DFT results

r²SCAN+rVV10 gives rutile TiO2 with 1 Ti replaced by Ge in a supercell of 8 formula units (epitaxial (110) film, 0% in-plane biaxial strain, C2/m symmetry) (remark: not checked against measurements; for one orientation of the dopants) an O-projected weight of the valence band edge of 0.98, a CBM Ti fraction of 0.91 and a CBM O fraction of 0.06.
PBE0-D3(BJ) on r²SCAN+rVV10 geometries predicts that the reaction Si-O + NH3 → Si-NH2 + H-O of one molecule with one Si-O bond in Si30C10O55H30 supercell representing OSG (SiCOH) with 1 terminal methyl per 3 Si (single reaction site picked for a low TS: breaking bond 1.62 Å, first shell of attacked Si 4 O, first shell of leaving O 2 Si, angle at leaving atom 122°) (remark: not checked against measurements; the glass is a bond-switching model; the starting state may be no true minimum) has a ΔE(free molecule + empty glass → pre-reaction complex) of -0.42 eV.
DFT-HSE06 gives the v_C–v_C center in 3C-carborundum (3C polytype, charge +1, spin 1/2, about Cs symmetry, nucleus: Si with 4 C at 1.88 to 1.89 Å, 3.05 Å from the atom with the most spin, mean of 2 alike) (remark: the isotropic part lacks core polarization) a ²⁹Si A-tensor principal component of least magnitude of -14.2 MHz, an intermediate-magnitude principal value of the ²⁹Si hyperfine tensor of -14.7 MHz and a largest-magnitude principal value of the ²⁹Si hyperfine tensor of -21.6 MHz.
rev-vdW-DF2 predicts that Ta in place of one Si atom 0.6 Å below the Si-terminated C54-TiSi2(111) surface (axes a < b < c) (remark: the clean surface is partly reconstructed) has a height of the tantalum atom over the uppermost atoms of the pristine surface of -0.67 Å, an off-center displacement of Ta of 0.24 Å, a nearest-neighbor Ta–Ti distance of 2.57 Å, a nearest-neighbor Ta–Si distance of 2.61 Å, a Bader charge on Ta of 0.13 e and a maximum host-atom displacement of 0.53 Å.
r²SCAN+rVV10 gives tricarbonyl(2,3-dimethylbutadiene)ruthenium adsorbed on amorphous Si2N2O with 1.7 NH2, 3.4 OH and 3.4 NH per nm² (coverage 0.85 × 10¹⁴ cm⁻², molecular state) (remark: one small patch, and a learned potential made the glass; the surface is metastable, as it has a lower form) a surface deformation energy of 0.05 eV, a distortion energy of the adsorbate, E_dist,ads of 0.05 eV, an adsorbate-surface interaction energy relative to the deformed fragments of -0.92 eV and a nonlocal dispersion contribution to the adsorption energy of -0.54 eV.
LAK on r²SCAN geometries predicts that a Zn atom (bonded to 4 O at 1.97 to 2.04 Å) in a-In–Ga–Zn–O with cation ratio In:Ga:Zn = 1:1:4 (quenched, defect-free, sample ID 2) (remark: such values missed their lab check; a learned potential made the glass) has a ⁶⁷Zn quadrupolar coupling constant C_Q of 11.8 MHz.
B2GP-PLYP-D3(BJ)//ωB97X-D3(BJ) gives the gas-phase ion-pair formation e⁻ + SbPhCl2 → SbPhCl⁺ + Cl⁻ + e⁻ (remark: not checked against measurements) a thermochemical threshold at 0 K of 7.16 eV.
r²SCAN+rVV10 predicts that a C atom (bonded to H, N and C; one of 2 alike) of intact adsorbed pyridine on amorphous Al2O3 surface at a coverage of 7.2 OH per nm² (at a coverage of 0.90/nm²) (remark: one small patch, and a learned potential made the glass; the surface is metastable, as it has a lower form) has a r(C-H) of 1.09 Å, a r(C-N) of 1.34 Å, a length of the C–C bond of 1.38 Å and a z − z(top heavy atom of the adsorbate-free surface) of 0.9 Å.